DFT results

* fluorosilicate glass (SiOF) with 7% F (modelled as Si36F8O68), reaction Si-O + HCl → Si-Cl + H-O of one molecule with one Si-O bond, at one 1.62 Å bond picked for a low product, with the attacked Si bonded to 1 F and 3 O, and the leaving O to 2 Si at an angle of 135° to the bond: transition-state theory on r2SCAN+rVV10 (remark: not checked against measurements; the glass is a bond-switching model; no tunnelling or back reaction) log10 of the frequency factor in s⁻¹ at 900 °C, zero-point term included 10.9
* hydrogenated amorphous silicon carbonitride (SiCN:H) with 21% H (modelled as Si46N32C26H28), reaction Si-C + H2O → Si-OH + H-C of one molecule with one Si-C bond, at one 1.92 Å bond picked for a low transition state, with the attacked Si bonded to 1 H, 1 N and 2 C, and the leaving C to 1 H and 3 Si at angles of 97°, 112° and 133° to the bond: transition-state theory on r2SCAN+rVV10 (remark: not checked against measurements; the glass is a bond-switching model; other bonds change too; no tunnelling or back reaction) log10 of the frequency factor in s⁻¹ at 25 °C, zero-point term included 12.6, log10 of the frequency factor in s⁻¹ at 400 °C, zero-point term included 12.5, log10 of the frequency factor in s⁻¹ at 900 °C, zero-point term included 12.5
* bridged organosilica glass (SiCOH) with 25% CH2 and 75% O bridges (simulated as Si32C16O48H32), reaction Si-C + NH3 → Si-NH2 + H-C of one molecule with one Si-C bond, at one 1.87 Å bond picked as typical, with the attacked Si bonded to 2 O and 2 C, and the leaving C to 2 H and 2 Si at angles of 109°, 110° and 111° to the bond: transition-state theory on r2SCAN+rVV10 (remark: not checked against measurements; the glass is a bond-switching model; no tunnelling or back reaction) log10 of the frequency factor in s⁻¹ at 25 °C, zero-point term included 12.1, log10 of the rate constant in s⁻¹ from the pre-reaction complex at 400 °C -9.1, log₁₀ of the pseudo-first-order rate constant per bond in s⁻¹, in equilibrium with gas at 1 bar and 400 °C -11.5, log10 of the frequency factor in s⁻¹ at 400 °C, zero-point term included 10.9, log10 of the rate constant in s⁻¹ from the pre-reaction complex at 900 °C -1.0, log₁₀ of the pseudo-first-order rate constant per bond in s⁻¹, in equilibrium with gas at 1 bar and 900 °C -4.2
* a-SiO2, reaction Si-O + H2 → Si-H + H-O of one molecule with one Si-O bond, at one 1.64 Å bond picked for a low product, with the attacked Si bonded to 4 O, and the leaving O to 2 Si at an angle of 157° to the bond: transition-state theory on r2SCAN+rVV10 (remark: not checked against measurements; a learned potential made the glass; no tunnelling or back reaction) log10 of the frequency factor in s⁻¹ at 25 °C, zero-point term included 11.9, log10 of the rate constant in s⁻¹ from the pre-reaction complex at 400 °C -4.7, log₁₀ of the pseudo-first-order rate constant per bond in s⁻¹, in equilibrium with gas at 1 bar and 400 °C -11.5, log10 of the frequency factor in s⁻¹ at 400 °C, zero-point term included 11.9, log10 of the rate constant in s⁻¹ from the pre-reaction complex at 900 °C 2.2, log₁₀ of the pseudo-first-order rate constant per bond in s⁻¹, in equilibrium with gas at 1 bar and 900 °C -3.9
* a-Ga2O3, reaction Ga-O + H2O → Ga-OH + H-O of one molecule with one Ga-O bond, at one 1.84 Å bond picked as typical, with the attacked Ga bonded to 5 O, and the leaving O to 3 Ga at angles of 99° and 129° to the bond: transition-state theory on r2SCAN+rVV10 (remark: not checked against measurements; a learned potential made the glass; other bonds change too; includes the molecule's move from another atom, where it may react more easily; the attacked bond doesn't fully break; no tunnelling or back reaction) log10 of the frequency factor in s⁻¹ at 25 °C, zero-point term included 14.8, log10 of the frequency factor in s⁻¹ at 400 °C, zero-point term included 13.9, log10 of the frequency factor in s⁻¹ at 900 °C, zero-point term included 13.7
* a-SiO2 (1 OH per 6 Si, Si36O75H6 supercell), reaction Si-OH + H2O → Si-OH + H2O of one molecule with one Si-OH bond, at one 1.62 Å bond picked as typical, with the attacked Si bonded to 4 O, and the leaving O to 1 H and 1 Si at an angle of 118° to the bond: transition-state theory on r2SCAN+rVV10 (remark: not checked against measurements; the glass is a bond-switching model; the highest of 2 saddles; no tunnelling or back reaction) log10 of the frequency factor in s⁻¹ at 900 °C, zero-point term included 12.8
* a-Ta2O5, reaction Ta-O + H2O → Ta-OH + H-O of one molecule with one Ta-O bond, at one 1.85 Å bond picked for a low transition state, with the attacked Ta bonded to 5 O, and the leaving O to 2 Ta at an angle of 134° to the bond: transition-state theory on r2SCAN+rVV10 (remark: not checked against measurements; a learned potential made the glass; other bonds change too; the attacked bond doesn't fully break; a higher saddle may lie on the way; no tunnelling or back reaction) log10 of the frequency factor in s⁻¹ at 25 °C, zero-point term included 14.5, log10 of the frequency factor in s⁻¹ at 400 °C, zero-point term included 13.7, log10 of the frequency factor in s⁻¹ at 900 °C, zero-point term included 13.4
* hydrogenated amorphous silicon carbide (a-SiC:H, 42 at.% H, Si40C44H60 cell), reaction Si-H + HF → Si-F + H2 of one molecule with one Si-H bond, at one 1.49 Å bond picked as typical, with the attacked Si bonded to 2 H and 2 C, and the leaving H to 1 Si: transition-state theory on r2SCAN+rVV10 (remark: not checked against measurements; the glass is a bond-switching model; no tunnelling or back reaction) log10 of the frequency factor in s⁻¹ at 900 °C, zero-point term included 12.8
* organosilica glass (SiCOH) with Si:CH3 = 3:1 (model composition Si30C10O55H30), reaction Si-CH3 + HF → Si-F + CH4 of one molecule with one Si-CH3 bond, at one 1.83 Å bond picked as typical, with the attacked Si bonded to 3 O and 1 C, and the leaving C to 3 H and 1 Si at angles of 110°, 111° and 112° to the bond: transition-state theory on r2SCAN+rVV10 (remark: not checked against measurements; the glass is a bond-switching model; no tunnelling or back reaction) log10 of the frequency factor in s⁻¹ at 900 °C, zero-point term included 12.2
* amorphous ZrO2, reaction Zr-O + H2O → Zr-OH + H-O of one molecule with one Zr-O bond, at one 2.05 Å bond picked as typical, with the attacked Zr bonded to 6 O, and the leaving O to 3 Zr at angles of 99° and 125° to the bond: transition-state theory on r2SCAN+rVV10 (remark: not checked against measurements; a learned potential made the glass; other bonds change too; includes the molecule's move from another atom, where it may react more easily; the attacked bond doesn't fully break; no tunnelling or back reaction) log10 of the frequency factor in s⁻¹ at 25 °C, zero-point term included 13.8, log10 of the frequency factor in s⁻¹ at 400 °C, zero-point term included 13.5, log10 of the frequency factor in s⁻¹ at 900 °C, zero-point term included 13.4
* a-GeO2, reaction Ge-O + H2O → Ge-OH + H-O of one molecule with one Ge-O bond, at one 1.75 Å bond picked as typical, with the attacked Ge bonded to 4 O, and the leaving O to 2 Ge at an angle of 132° to the bond: transition-state theory on r2SCAN+rVV10 (remark: not checked against measurements; a learned potential made the glass; other bonds change too; the attacked bond doesn't fully break; no tunnelling or back reaction) log10 of the frequency factor in s⁻¹ at 25 °C, zero-point term included 14.7, log10 of the rate constant in s⁻¹ from the pre-reaction complex at 400 °C 3.9, log₁₀ of the pseudo-first-order rate constant per bond in s⁻¹, in equilibrium with gas at 1 bar and 400 °C 0.4, log10 of the frequency factor in s⁻¹ at 400 °C, zero-point term included 13.6, log10 of the rate constant in s⁻¹ from the pre-reaction complex at 900 °C 7.7, log₁₀ of the pseudo-first-order rate constant per bond in s⁻¹, in equilibrium with gas at 1 bar and 900 °C 2.6
* phosphosilicate glass (PSG) with P:Si = 1:8 (Si32P4O74 model), reaction Si-O + HBr → Si-Br + H-O of one molecule with one Si-O bond, at one 1.63 Å bond picked for a low transition state, with the attacked Si bonded to 4 O, and the leaving O to 2 Si at an angle of 127° to the bond: transition-state theory on r2SCAN+rVV10 (remark: not checked against measurements; the glass is a bond-switching model; rough, as the saddle's unstable mode wasn't resolved; no tunnelling or back reaction) log10 of the frequency factor in s⁻¹ at 900 °C, zero-point term included 11.7
* hydrogenated amorphous silicon carbonitride (a-SiCN:H, 39 at.% H, Si36N22C28H54 cell), reaction Si-CH3 + CH3OH → Si-OCH3 + CH4 of one molecule with one Si-CH3 bond, at one 1.87 Å bond picked as typical, with the attacked Si bonded to 1 N and 3 C, and the leaving C to 3 H and 1 Si at angles of 111°, 111° and 112° to the bond: transition-state theory on r2SCAN+rVV10 (remark: not checked against measurements; the glass is a bond-switching model; no tunnelling or back reaction) log10 of the frequency factor in s⁻¹ at 900 °C, zero-point term included 13.3
* Si-rich a-SiN:H with 13 at.% H (Si52N56H16 model), reaction Si-N + H2O → Si-OH + H-N of one molecule with one Si-N bond, at one 1.78 Å bond picked for a low transition state, with the attacked Si bonded to 3 N and 1 Si, and the leaving N to 3 Si at angles of 103° and 113° to the bond: transition-state theory on r2SCAN+rVV10 (remark: not checked against measurements; the glass is a bond-switching model; no tunnelling or back reaction) log10 of the frequency factor in s⁻¹ at 900 °C, zero-point term included 13.5
* porous organosilicate glass (SiCOH) with two methyl groups to three Si (modelled as Si27C18O45H54), reaction Si-CH3 + H2 → Si-H + CH4 of one molecule with one Si-CH3 bond, at one 1.83 Å bond picked for a low product, with the attacked Si bonded to 3 O and 1 C, and the leaving C to 3 H and 1 Si at angles of 110°, 110° and 111° to the bond: transition-state theory on r2SCAN+rVV10 (remark: not checked against measurements; the glass is a bond-switching model; other bonds change too; no tunnelling or back reaction) log10 of the frequency factor in s⁻¹ at 25 °C, zero-point term included 11.9, log10 of the rate constant in s⁻¹ from the pre-reaction complex at 400 °C -8.4, log₁₀ of the pseudo-first-order rate constant per bond in s⁻¹, in equilibrium with gas at 1 bar and 400 °C -16.2, log10 of the frequency factor in s⁻¹ at 400 °C, zero-point term included 11.7, log10 of the rate constant in s⁻¹ from the pre-reaction complex at 900 °C 0.0, log₁₀ of the pseudo-first-order rate constant per bond in s⁻¹, in equilibrium with gas at 1 bar and 900 °C -6.5
* amorphous GeS2, reaction Ge-S + HF → Ge-F + H-S of one molecule with one Ge-S bond, at one 2.35 Å bond picked for a low transition state, with the attacked Ge bonded to 2 S, and the leaving S to 2 Ge at an angle of 83° to the bond: transition-state theory on r2SCAN+rVV10 (remark: not checked against measurements; a learned potential made the glass; the attacked bond doesn't fully break; no tunnelling or back reaction) log10 of the frequency factor in s⁻¹ at 900 °C, zero-point term included 13.0
* amorphous SiOCN with 11% H (modelled as Si40O40N18C10H14), reaction Si-O + H2 → Si-H + H-O of one molecule with one Si-O bond, at one 1.63 Å bond picked as typical, with the attacked Si bonded to 3 O and 1 C, and the leaving O to 2 Si at an angle of 160° to the bond: transition-state theory on r2SCAN+rVV10 (remark: not checked against measurements; the glass is a bond-switching model; no tunnelling or back reaction) log10 of the frequency factor in s⁻¹ at 900 °C, zero-point term included 11.2
* organosilicate glass (SiCOH) with one methyl group to each Si (modelled as Si22C22O33H66), reaction Si-CH3 + H2O → Si-OH + CH4 of one molecule with one Si-CH3 bond, at one 1.84 Å bond picked as typical, with the attacked Si bonded to 3 O and 1 C, and the leaving C to 3 H and 1 Si at angles of 111°, 111° and 111° to the bond: transition-state theory on r2SCAN+rVV10 (remark: not checked against measurements; the glass is a bond-switching model; no tunnelling or back reaction) log10 of the frequency factor in s⁻¹ at 25 °C, zero-point term included 13.8, log10 of the rate constant in s⁻¹ from the pre-reaction complex at 400 °C -4.9, log₁₀ of the pseudo-first-order rate constant per bond in s⁻¹, in equilibrium with gas at 1 bar and 400 °C -8.0, log10 of the frequency factor in s⁻¹ at 400 °C, zero-point term included 12.6, log10 of the rate constant in s⁻¹ from the pre-reaction complex at 900 °C 2.2, log₁₀ of the pseudo-first-order rate constant per bond in s⁻¹, in equilibrium with gas at 1 bar and 900 °C -2.3
* a-Na2Si2O5, reaction Si-O + H2O → Si-OH + H-O of one molecule with one Si-O bond, at one 1.67 Å bond picked for a low product, with the attacked Si bonded to 4 O, and the leaving O to 2 Si and 1 Na at angles of 92° and 150° to the bond: transition-state theory on r2SCAN+rVV10 (remark: not checked against measurements; a learned potential made the glass; other bonds change too; includes the molecule's move from another atom, where it may react more easily; rough, as the saddle's unstable mode wasn't resolved; no tunnelling or back reaction) log10 of the frequency factor in s⁻¹ at 25 °C, zero-point term included 14.2, log10 of the frequency factor in s⁻¹ at 400 °C, zero-point term included 13.2, log10 of the frequency factor in s⁻¹ at 900 °C, zero-point term included 12.9
* amorphous Si28B6P4O75 (BPSG, 3 B : 2 P : 14 Si), reaction B-O + HF → B-F + H-O of one molecule with one B-O bond, at one 1.35 Å bond picked for a low product, with the attacked B bonded to 3 O, and the leaving O to 1 B and 1 Si at an angle of 134° to the bond: transition-state theory on r2SCAN+rVV10 (remark: not checked against measurements; the glass is a bond-switching model; the attacked bond doesn't fully break; no tunnelling or back reaction) log10 of the frequency factor in s⁻¹ at 900 °C, zero-point term included 12.5
* a-Si4O5N2, reaction Si-N + H2O → Si-OH + H-N of one molecule with one Si-N bond, at one 1.73 Å bond picked as typical, with the attacked Si bonded to 2 O and 2 N, and the leaving N to 3 Si at angles of 131° and 131° to the bond: transition-state theory on r2SCAN+rVV10 (remark: not checked against measurements; a learned potential made the glass; rough, as the saddle's unstable mode wasn't resolved; the attacked bond doesn't fully break; a higher saddle may lie on the way; no tunnelling or back reaction) log10 of the frequency factor in s⁻¹ at 25 °C, zero-point term included 12.7, log10 of the rate constant in s⁻¹ from the pre-reaction complex at 400 °C -3.1, log₁₀ of the pseudo-first-order rate constant per bond in s⁻¹, in equilibrium with gas at 1 bar and 400 °C -5.9, log10 of the frequency factor in s⁻¹ at 400 °C, zero-point term included 12.1, log10 of the rate constant in s⁻¹ from the pre-reaction complex at 900 °C 3.1, log₁₀ of the pseudo-first-order rate constant per bond in s⁻¹, in equilibrium with gas at 1 bar and 900 °C -1.4
* Si44N62H26 supercell representing amorphous SiN:H with 20 at% H, reaction Si-H + CH3OH → Si-OCH3 + H2 of one molecule with one Si-H bond, at one 1.48 Å bond picked for a low transition state, with the attacked Si bonded to 1 H and 3 N, and the leaving H to 1 Si: transition-state theory on r2SCAN+rVV10 (remark: not checked against measurements; the glass is a bond-switching model; no tunnelling or back reaction) log10 of the frequency factor in s⁻¹ at 900 °C, zero-point term included 12.0
* amorphous Si2N2O, reaction Si-O + NH3 → Si-NH2 + H-O of one molecule with one Si-O bond, at one 1.63 Å bond picked for a low transition state, with the attacked Si bonded to 3 O and 1 N, and the leaving O to 2 Si at an angle of 122° to the bond: transition-state theory on r2SCAN+rVV10 (remark: not checked against measurements; a learned potential made the glass; the attacked bond doesn't fully break; no tunnelling or back reaction) log10 of the frequency factor in s⁻¹ at 900 °C, zero-point term included 13.6
* a-HfO2, reaction Hf-O + NH3 → Hf-NH2 + H-O of one molecule with one Hf-O bond, at one 3.55 Å bond picked for a low transition state, with the attacked Hf bonded to 6 O, and the leaving O to 3 Hf at angles of 85°, 95° and 126° to the bond: transition-state theory on r2SCAN+rVV10 (remark: not checked against measurements; a learned potential made the glass; other bonds change too; the attacked bond doesn't fully break; no tunnelling or back reaction) log10 of the frequency factor in s⁻¹ at 25 °C, zero-point term included 14.4, log10 of the frequency factor in s⁻¹ at 400 °C, zero-point term included 13.7, log10 of the frequency factor in s⁻¹ at 900 °C, zero-point term included 13.5
* amorphous Hf2Si2O5N2, reaction Hf-N + H2O → Hf-OH + H-N of one molecule with one Hf-N bond, at one 2.01 Å bond picked for a low transition state, with the attacked Hf bonded to 3 O and 2 N, and the leaving N to 4 Hf at angles of 96°, 103° and 151° to the bond: transition-state theory on r2SCAN+rVV10 (remark: not checked against measurements; a learned potential made the glass; other bonds change too; the attacked bond doesn't fully break; no tunnelling or back reaction) log10 of the frequency factor in s⁻¹ at 25 °C, zero-point term included 14.6, log10 of the frequency factor in s⁻¹ at 400 °C, zero-point term included 13.7, log10 of the frequency factor in s⁻¹ at 900 °C, zero-point term included 13.5
* silicon (amorphous, hydrogenated, 10 at.% H, cell formula H12Si108), reaction Si-Si + H2O → Si-OH + H-Si of one molecule with one Si-Si bond, at one 2.34 Å bond picked as typical, with the attacked Si bonded to 4 Si, and the leaving Si to 4 Si at angles of 106°, 106° and 109° to the bond: transition-state theory on r2SCAN+rVV10 (remark: not checked against measurements; a learned potential made the glass; other bonds change too; the highest of 2 saddles; a higher saddle may lie on the way; no tunnelling or back reaction) log10 of the frequency factor in s⁻¹ at 25 °C, zero-point term included 15.2, log10 of the rate constant in s⁻¹ from the pre-reaction complex at 400 °C 7.1, log10 of the frequency factor in s⁻¹ at 400 °C, zero-point term included 13.8, log10 of the rate constant in s⁻¹ from the pre-reaction complex at 900 °C 9.5, log10 of the frequency factor in s⁻¹ at 900 °C, zero-point term included 13.4
* a-HfAl2O5, reaction Hf-O + H2O → Hf-OH + H-O of one molecule with one Hf-O bond, at one 2 Å bond picked as typical, with the attacked Hf bonded to 7 O, and the leaving O to 1 Al and 2 Hf at angles of 103° and 121° to the bond: transition-state theory on r2SCAN+rVV10 (remark: not checked against measurements; a learned potential made the glass; other bonds change too; the attacked bond doesn't fully break; no tunnelling or back reaction) log10 of the frequency factor in s⁻¹ at 25 °C, zero-point term included 13.1, log10 of the frequency factor in s⁻¹ at 400 °C, zero-point term included 13.2, log10 of the frequency factor in s⁻¹ at 900 °C, zero-point term included 13.4
* H-free amorphous silicon oxycarbide with 9 at.% C (Si42C10O64 model), reaction Si-C + NH3 → Si-NH2 + H-C of one molecule with one Si-C bond, at one 2.05 Å bond picked for a low transition state, with the attacked Si bonded to 2 O and 2 C, and the leaving C to 4 Si at angles of 100°, 101° and 113° to the bond: transition-state theory on r2SCAN+rVV10 (remark: not checked against measurements; the glass is a bond-switching model; no tunnelling or back reaction) log10 of the frequency factor in s⁻¹ at 900 °C, zero-point term included 12.9
* Si30B8O72 model of borosilicate glass with four B for every 15 Si, reaction B-O + HF → B-F + H-O of one molecule with one B-O bond, at one 1.36 Å bond picked as typical, with the attacked B bonded to 3 O, and the leaving O to 1 B and 1 Si at an angle of 125° to the bond: transition-state theory on r2SCAN+rVV10 (remark: not checked against measurements; the glass is a bond-switching model; the attacked bond doesn't fully break; no tunnelling or back reaction) log10 of the frequency factor in s⁻¹ at 25 °C, zero-point term included 13.1, log10 of the rate constant in s⁻¹ from the pre-reaction complex at 400 °C 4.2, log₁₀ of the pseudo-first-order rate constant per bond in s⁻¹, in equilibrium with gas at 1 bar and 400 °C 0.7, log10 of the frequency factor in s⁻¹ at 400 °C, zero-point term included 12.3, log10 of the rate constant in s⁻¹ from the pre-reaction complex at 900 °C 7.3, log₁₀ of the pseudo-first-order rate constant per bond in s⁻¹, in equilibrium with gas at 1 bar and 900 °C 2.8
* amorphous SiBCN with 8% H (modelled as Si28B24N54C8H10), reaction Si-N + H2 → Si-H + H-N of one molecule with one Si-N bond, at one 1.77 Å bond picked as typical, with the attacked Si bonded to 4 N, and the leaving N to 1 B and 2 Si at angles of 110° and 130° to the bond: transition-state theory on r2SCAN+rVV10 (remark: not checked against measurements; the glass is a bond-switching model; the highest of 2 saddles; the attacked bond doesn't fully break; no tunnelling or back reaction) log10 of the frequency factor in s⁻¹ at 25 °C, zero-point term included 7.6, log10 of the frequency factor in s⁻¹ at 400 °C, zero-point term included 9.0, log10 of the frequency factor in s⁻¹ at 900 °C, zero-point term included 9.2
* a-Si3N4, reaction Si-N + NH3 → Si-NH2 + H-N of one molecule with one Si-N bond, at one 1.65 Å bond picked for a low transition state and for a low product, with the attacked Si bonded to 4 N, and the leaving N to 3 Si at angles of 118° and 132° to the bond: transition-state theory on r2SCAN+rVV10 (remark: not checked against measurements; a learned potential made the glass; the attacked bond doesn't fully break; no tunnelling or back reaction) log10 of the frequency factor in s⁻¹ at 900 °C, zero-point term included 13.7